Simulation summary

Neutral v_V in triclinic V7(PO4)6 in P-1 was studied in r2SCAN+U, where its change in net magnetic moment per vacancy equals 3.41 μ_B. Within DFT-PBEsol, trigonal PrAl2Si2 in P-3m1 is found to have a ρ of 4.00 g cm⁻³, a ΔE vs. competing phases of 18 meV/atom and a Fermi-level density of states of 0.37 per eV per atom. Within DFT-PBEsol, the (110) surface of Sc2BiTe in Pbcm is found to have a work function φ of 3.8 eV. CuPt-ordered InGaP2 in R3m was studied in r2SCAN+rVV10, where its formation enthalpy equals -0.4 eV/atom. Within DFT-r2SCAN, monoclinic TiGe2O6 in C2/c is found to have an average volume per atom of 13 Å^3/atom. triclinic Ag8Hg8FeSb7Se16 in P1 was studied in r2SCAN+rVV10, where its average volume per atom equals 25 Å^3/atom. Within DFT-r2SCAN, triclinic Zr6ZnO in P-1 is found to have an average volume per atom of 20 Å^3/atom. Within DFT-PBEsol, tetragonal Ba16Hf7RuO32 in P4/mmm is found to have a formation enthalpy of -3.1 eV/atom. Within DFT-r2SCAN, the (131) surface of Sc6Sb5Se in C2/m is found to have a specific surface energy of 0.5 J/m2. Measurements on Cu2GeTe3 (phase not stated) find a formation enthalpy of -92 kJ/mol, or -0.159 eV/atom (298 K, EMF). orthorhombic copper germanium telluride (Cu2GeTe3) in Imm2 was studied in r2SCAN+rVV10, where its formation enthalpy equals -0.1 eV/atom. The (32-51) surface of W6Mo in R-3 was studied in DFT-r2SCAN, where its specific surface energy equals 3.7 J/m2. monoclinic ordered CuAlTe1.5Se0.5 in C2 was studied in derived from HSE06, and from the study of doping limits (r2SCAN+rVV10, against HSE06's band edges), where its energy difference between the n-type and p-type doping limits equals 1.06 eV. Within DFT-HSE06, hexagonal Sc4CuS2 in P6_3/mmc is found to have a computed energy gap of 0.0 eV. Within DFT-HSE06, orthorhombic BeAl2SiN4 in Pmn2_1 is found to have a computed energy gap of 6.4 eV. Within r2SCAN+rVV10, the (103) surface of CeRuAsN in P4/nmm is found to have a specific surface energy of 1.5 J/m2. Within BEEF-vdW, tetragonal Ca2PdIn8 in P4/mmm is found to have a magnetic moment per atom of 0.0 μB per atom. Within DD-r2SCANH with spin-orbit coupling, tetragonal Mg16TiSn7Ge8P32 in I-4 is found to have a computed energy gap of 1.9 eV. Within DFT-r2SCAN, cubic Ti2ReRu in Fm-3m is found to have a ρ of 10.82 g cm⁻³, a ΔE vs. competing phases of 42 meV/atom, a crystal binding energy relative to isolated atoms of 6.42 eV/atom and a Fermi-level density of states of 0.80 per eV per atom. The (331) facet of cubic Co16Si15Bi in Fm-3m was studied in DFT-r2SCAN (remark: perhaps lowered by a distortion), where its specific surface energy equals 0.8 J/m2. The (010) facet of orthorhombic Sr3Pd2P3 in Cmcm was studied in DFT-r2SCAN, where its work function φ equals 3.1 eV. Within DFT-r2SCAN, the (110) surface of A15 Ti3Ir in Pm-3n is found to have a specific surface energy of 2.2 J/m2. Within DFT-r2SCAN, B_i in tetragonal Ti2NbGe2 in P4/mbm is found to have a binding energy for single-B insertion of 0.17 eV, a partial atomic volume of a single added B atom of 7.5 Å³ and a net cell magnetic moment change ΔM for one added B atom of 0.00 μ_B. orthorhombic Zr3IrN in Cmcm was studied in DFT-r2SCAN, where its formation enthalpy equals -1.3 eV/atom. Within DFT-r2SCAN, cubic Y6In2O in Fm-3m (remark: the magnetic order is undecided) is found to have a magnetic moment per atom of 0.4 μB per atom. Within DFT-HSE06, Zr3SnO8 in P-43m is found to have a HSE06 main Raman peak position in the region above 50 cm⁻¹ of 157 cm^-1, a Raman scattering efficiency of the strongest peak above 50 cm⁻¹ (HSE06) of 546.0 10⁻⁹ per cm and steradian, a sum of HSE06 scattering efficiencies of all Raman peaks above 50 cm⁻¹ excluding longitudinal optical phonons of 917.3 10⁻⁹ per cm and steradian, a fraction of the total integrated Raman intensity in the strongest peak (HSE06) of 60 % and a frequency of the highest optical mode at Γ calculated with the HSE06 hybrid functional, neglecting LO–TO splitting of 740 cm^-1. As measured, PbWO4 (I41/a) has a formation enthalpy of -1122 kJ/mol, or -1.938 eV/atom (298 K). Within DFT-HSE06, raspite (lead tungstate) is found to have a formation enthalpy of -1.9 eV/atom. Within DFT-r2SCAN, the (310) facet of tetragonal WBe12 in I4/mmm is found to have a specific surface energy of 2.5 J/m2. Within DFT-r2SCAN, monoclinic zinc tungstate is found to have a self-trapped electron level depth of 0.68 eV, a self-trapping energy E_ST for electrons of 0.10 eV and an E_ST (electron localised on a metal or metalloid) of 0.10 eV. The (010) surface of Al5As3S3 in Pmm2 was studied in the study of adsorption in HSE06+D4 (starting from r2SCAN's structures), where its energy change on sulfur adsorption using the HSE06 hybrid functional with Grimme's D4 dispersion equals -0.20 eV. Within DFT-r2SCAN, MgTa2O6 in Pbcn is found to have a formation enthalpy of -3.1 eV/atom. Within DFT-r2SCAN, the (110) facet of cubic triiron aluminide (Fe3Al) in Fm-3m is found to have a r²SCAN ΔE_ads(O) of -1.18 eV, a r²SCAN ΔE_ads(N) of -1.02 eV and an E_ads(N) − E_ads(O) (r2SCAN) of 0.16 eV. rhombohedral Ac6OsO12 in R-3 was studied in DFT-r2SCAN, where its equilibrium crystal shape (ECS) flatness equals 1 and its percentage of total facet area from the dominant form in the equilibrium morphology equals 59 %.